Computed values

BEEF-vdW gives Cl(O) (site 1 of 3) in HfCaGeO5 (space group C2/c, no. 15) (1 in 20) (remark: doubtful: it includes the strain energy of another functional's geometry) a substitution energy E_sub of 4.09 eV. MACE-MPA-0 (machine-learned potential) predicts that the (100) surface of Mg2Cd3Te5 (space group I-4m2) (9.2 Å film) has a surface energy σ of 0.22 J m-2. PBEsol+D3(BJ) predicts that the (11-20) face of ordered In0.75Ga0.25P0.25As0.75 (space group P3m1, no. 156) (4.2 Å film) has an E_vac − E_CBM of 3.52 eV. PET-OMat-S (machine-learned potential) predicts that Rh2MoTi3 (space group P-3m1, no. 164) has a volume per atom of 15.1 Å³/atom. TASK gives S substituting for Cl in Cs2LiRhCl6 (space group P-3m1) (1 in 18) a total magnetization of the cell of 1 μB and a maximum local spin moment of 0.457 μB. HSE06 gives a neutral Se-on-Sn antisite in SnGeSe4 (space group Pc) (36-atom cell) a calculated largest eigenvalue gap in the neighborhood of the Fermi level of 1.829 eV and a calculated HOMO-LUMO energy gap ΔE_HL of 1.829 eV. PBEsol predicts that the (11-20) surface of PdNiIn3 (space group P-3m1) (6.7 Å film) has a work function Φ of 4.43 eV. r²SCAN gives the (110) face of CuAuPt4 (space group P4/mmm, no. 123) (3.9 Å film) a density of states within about 0.2 eV of the Fermi energy of 1.525 states/eV per atom. PBEsol gives ordered Cd0.25Hg0.75Se0.25S0.75 (space group R3m, no. 160) a ΔE_f of -0.32 eV/atom. r²SCAN predicts that Zr substituting for Np in NpIn3 (space group Pm-3m) (1 in 8) (remark: doubtful) has a substitution energy E_sub of -1.45 eV. r²SCAN predicts that Cr2Ti2N3 (space group Fmmm, no. 69) has a density of states within about 0.4 eV of the Fermi energy of 0.656 states/eV per atom. r2SCAN+D4 gives Hg5CdO6 (space group P-1, no. 2) (remark: doubtful: it includes the strain energy of another functional's geometry) a ΔE_f of -0.54 eV/atom. HSE06 predicts that Ge(P) (site 5 of 6) in Ga4InBP6 (space group P3m1, no. 156) (1 in 24) has a calculated HOMO-LUMO energy gap ΔE_HL of 0.000 eV. HSE06 predicts that CoNb4Ta4 (space group I4/mmm, no. 139) has a volume per atom of 17.1 Å³/atom. PBEsol0 gives neutral Ga(In) (next to 4 As) in Ga5In2As6Sb (space group R3m, no. 160) (42-atom cell) a calculated largest eigenvalue gap in the neighborhood of the Fermi level of 0.765 eV and a calculated HOMO-LUMO energy gap ΔE_HL of 0.765 eV. PBEsol+D3(BJ) predicts that the (100) face of Ga2BN2P (space group Imm2, no. 44) (8.0 Å film) (remark: doubtful: it includes the strain energy of another functional's geometry) has a surface energy σ of 1.79 J m-2.